DFT results

Task: estimate the DFT (PBEsol) result for ordered ReS1.5Se0.5 (space group P3m1).
Answer: density of states within about 0.2 eV of the Fermi level 0.758 states/eV per atom

Q: What does vdW-DF-C09 give for SrPbBr4 (space group P4/nmm)?
A: The formation energy is -1.81 eV per atom.

Q: What does SevenNet-l3i5 (machine-learned potential) give for Ga5AlN6 (space group Cm)?
A: The bulk modulus is 176 GPa.

Task: estimate the DFT (PBEsol) result for PbTiO2Se (space group P4mm).
Answer: density 6.987 g/cm³, mean distance to the nearest neighbour 2.164 Å, lattice constant a 3.820 Å, lattice constant c 5.962 Å and mean distance from the Se site to its first shell of neighbours 2.383 Å